Computed values

compound	space group	system	method	RPBE energy relative to the mixture of competing phases [meV/atom]
Pd₃ZnIn₂	P3̄m1	compare: mixture	RPBE against the same mixture	25
ThC4	C2/m	compare: mixture	RPBE against the same mixture	118
LiIn₃Bi	P4mm	compare: mixture	RPBE against the same mixture	-1
MgTiO(PO₄)F	P2₁2₁2₁	compare: mixture	RPBE against the same mixture	89
Li2Sn5	P4/mbm	compare: mixture	RPBE against the same mixture	20
Li₃Cu₂SbO₆	C2/m	compare: mixture	RPBE against the same mixture	50
Ca2MgCd	P4/mmm	compare: mixture	RPBE against the same mixture	16
potassium tetraperoxotantalate(V) (K₃Ta(O₂)₄)	I4̄2m	compare: mixture	RPBE against the same mixture	95